{"compound": "amorphous oxide of In and Zn in the atomic ratio 1:1", "system": "nearest metal to an H on metal at interstitial H (charge -1)", "method": "LAK on r2SCAN geometries", "remark": "such values missed their lab check; a learned potential made the glass; some sites may ionize in a larger cell; some sites include a lasting rearrangement of the glass; most sites probably have a lower form", "average absolute value of e²qQ/h (C_Q) for ⁶⁷Zn at 18 such sites occupied by zinc [MHz]": 17.1, "smallest absolute ⁶⁷Zn quadrupole coupling constant C_Q among 18 sites occupied by Zn [MHz]": 8.8, "upper end of the range of ⁶⁷Zn C_Q magnitudes across 18 sites occupied by zinc [MHz]": 35.4, "standard deviation (1σ) of the magnitude of the ⁶⁷Zn quadrupolar coupling constant C_Q over 18 Zn sites [MHz]": 6.3, "average of abs(C_Q) for zinc-67 over the 14 sites where it is bound to 3 O and 1 H [MHz]": 17.6, "average of abs(C_Q) for zinc-67 over the 4 sites where it is bound to 4 O and 1 H [MHz]": 15.4}
{"compound": "amorphous mixed oxide of indium, gallium and zinc in the atomic proportions 1:4:1", "system": "metal atom (of those within 4 Å) whose 1s level changes most at an O vacancy (charge +2)", "method": "r²SCAN", "remark": "such values missed their lab check; a learned potential made the glass; most sites include a lasting rearrangement of the glass", "average absolute value of e²qQ/h (C_Q) for ⁶⁷Zn at 8 such sites occupied by zinc [MHz]": 34.4, "smallest absolute ⁶⁷Zn quadrupole coupling constant C_Q among 8 sites occupied by Zn [MHz]": 10.9, "upper end of the range of ⁶⁷Zn C_Q magnitudes across 8 sites occupied by zinc [MHz]": 50.5, "standard deviation (1σ) of the magnitude of the ⁶⁷Zn quadrupolar coupling constant C_Q over 8 Zn sites [MHz]": 14.4, "⁷¹Ga nuclear quadrupole coupling constant C_Q (mean absolute value, 21 sites with Ga in that position) [MHz]": 24.7, "lowest gallium-71 quadrupolar coupling magnitude C_Q across 21 sites where the atom is gallium [MHz]": 5.3}